First-principles data

Formula & Symmetry & Method & Electron effective mass [electron masses] \\
\hline
C12H24N10O8Zn & P-1 & r2SCAN+rVV10 & 7.80 \\
AgP3O8 & C2/m & r2SCAN & 0.56 \\
triclinic C9H19B10N & P-1 & r2SCAN+rVV10 & 10.00 \\
tetragonal bismuth copper oxytelluride & P4/nmm & HSE06 with spin–orbit coupling & 0.23 \\
tetragonal CuFeCrO4 & P4_122 & r2SCAN+U & 1.40 \\
orthorhombic Cs2MgS2 & Ibam & r2SCAN+rVV10 & 0.34 \\
tetragonal TlAlSe2 & I4/mcm & r2SCAN+rVV10 & 0.29 \\
hexagonal KBaBi & P6_3/mmc & r2SCAN+rVV10 & 0.17 \\
triclinic Cs4Re6(CN)4S9 & P-1 & r2SCAN+rVV10 & 7.70 \\
AgCrO4 & P21/c & r2SCAN+rVV10 & 1.90 \\
monoclinic Ca2MgNpO6 & P2_1/c & r2SCAN & 16.00 \\
Li9NS3 & Pm-3m & r2SCAN & 0.39 \\